We ran HISS on the carbon interstitial (C_i) in the vicinity of the Al2O3–4H-SiC(0001) interface (3.1 Å into the amorphous Al2O3 from interface 1, the Si face, (0001), of 4H-SiC against Al2O3, bonded to 1 Al + 2 O at charge +2, bonded to 4 Al at charge -4, Fermi level at the VBM of 4H-SiC, against graphite) (remark: one site in one model; includes a wider rearrangement of the stack; the defect moves or rebonds away from this site; its depth differs with its charge; not checked against measurements) and found that its ΔH_f (q = -3) is 10.14 eV.